With r²SCAN, we obtain for RuCoNbSc (#99) an unscreened plasma energy of the conduction electrons of 3.86 eV, a smallest eigenvalue of the unscreened plasma frequency tensor of 3.24 eV, a lowest plasmon frequency of 13.32 eV, an opaque-surface solar absorptance α_sol of 46 %, a VLT (10 nm film) of 16 % and a spectral extent of optical hyperbolicity of 0.00 eV.
Calculations on Ba2RhPt3Sb4 (P-4m2) with r²SCAN yield an unscreened plasma energy of the conduction electrons of 4.06 eV, a smallest eigenvalue of the unscreened plasma frequency tensor of 1.96 eV, a lowest plasmon frequency of 12.47 eV, a negative of the ratio of the real to the imaginary part of the permittivity at 633 nm of 0.12, an opaque-surface solar absorptance α_sol of 46 % and a VLT (10 nm film) of 38 %.
With r²SCAN, we obtain for Sn3InIr2Ca2 (#8) an unscreened plasma energy of the conduction electrons of 4.30 eV, a smallest eigenvalue of the unscreened plasma frequency tensor of 3.56 eV, an opaque-surface solar absorptance α_sol of 47 %, a VLT (10 nm film) of 32 % and an average interband dielectric loss factor ε″ over the 800–2500 nm band of 24.
Calculations on Sn2Ru2La (#139) with r²SCAN yield an unscreened plasma energy of the conduction electrons of 3.57 eV, a smallest eigenvalue of the unscreened plasma frequency tensor of 2.91 eV, a lowest plasmon frequency of 12.84 eV, an opaque-surface solar absorptance α_sol of 51 %, a VLT (10 nm film) of 31 % and a spectral extent of optical hyperbolicity of 0.00 eV.
With r²SCAN, we obtain for AlPd12La4 (#229) an unscreened plasma energy of the conduction electrons of 3.13 eV, a lowest plasmon frequency of 10.55 eV, an opaque-surface solar absorptance α_sol of 50 %, a VLT (10 nm film) of 24 % and an average interband dielectric loss factor ε″ over the 800–2500 nm band of 26.
Calculations on Tl3Nd (#221) with r²SCAN yield an unscreened plasma energy of the conduction electrons of 5.99 eV, a lowest plasmon frequency of 10.97 eV, a negative of the ratio of the real to the imaginary part of the permittivity at 633 nm of 0.79, an opaque-surface solar absorptance α_sol of 27 %, a VLT (10 nm film) of 23 % and an average interband dielectric loss factor ε″ over the 800–2500 nm band of 46.
Calculations on InAu5Cu6 (#65) with r²SCAN yield an unscreened plasma energy of the conduction electrons of 7.96 eV, a smallest eigenvalue of the unscreened plasma frequency tensor of 7.56 eV, a negative of the ratio of the real to the imaginary part of the permittivity at 633 nm of 2.6, an opaque-surface solar absorptance α_sol of 19 %, a VLT (10 nm film) of 47 % and a spectral extent of optical hyperbolicity of 0.00 eV.
With r²SCAN, we obtain for TaHfN2 (#57) an unscreened plasma energy of the conduction electrons of 4.04 eV, a smallest eigenvalue of the unscreened plasma frequency tensor of 2.11 eV, a lowest plasmon frequency of 1.96 eV, a width of the transparent window on the high-energy side of the plasmon of 0.00 eV, an opaque-surface solar absorptance α_sol of 52 % and a VLT (10 nm film) of 41 %.
With r²SCAN, we obtain for Pd4Al3Si (R3) an unscreened plasma energy of the conduction electrons of 4.55 eV, a lowest plasmon frequency of 18.97 eV, an opaque-surface solar absorptance α_sol of 47 %, a VLT (10 nm film) of 22 %, a spectral extent of optical hyperbolicity of 0.00 eV and an average interband dielectric loss factor ε″ over the 800–2500 nm band of 18.
Calculations on InAu4CuMg2 (#166) with r²SCAN yield an unscreened plasma energy of the conduction electrons of 7.68 eV, a smallest eigenvalue of the unscreened plasma frequency tensor of 7.49 eV, a negative of the ratio of the real to the imaginary part of the permittivity at 633 nm of 0.85, an opaque-surface solar absorptance α_sol of 20 %, a VLT (10 nm film) of 21 % and a spectral extent of optical hyperbolicity of 0.00 eV.
Calculations on Pd10YSr (#47) with r²SCAN yield an unscreened plasma energy of the conduction electrons of 4.28 eV, a smallest eigenvalue of the unscreened plasma frequency tensor of 3.35 eV, a lowest plasmon frequency of 7.51 eV, a negative of the ratio of the real to the imaginary part of the permittivity at 633 nm of 0.42, an opaque-surface solar absorptance α_sol of 36 % and a VLT (10 nm film) of 25 %.
Calculations on GaZn2Sr4Si5 (#187) with r²SCAN yield an unscreened plasma energy of the conduction electrons of 3.88 eV, a smallest eigenvalue of the unscreened plasma frequency tensor of 0.32 eV, a lowest plasmon frequency of 12.59 eV, an opaque-surface solar absorptance α_sol of 55 %, a VLT (10 nm film) of 43 % and a spectral extent of optical hyperbolicity of 0.63 eV.